DFT results

Crystal & Symmetry & Theory & Density [g/cm³] & Energy above competing phases [meV/atom] & Cohesive energy [eV/atom] & States at Fermi level [per eV per atom] & measured \\
\hline
dititanium oxide (Ti$_2$O) & Fd$\bar{3}$m & r2SCAN & 5.09 & 157 & 5.90 & 0.42 & Ti2O (hexagonal, P-3m1): density = 5 g/cm³ (X-ray density) \\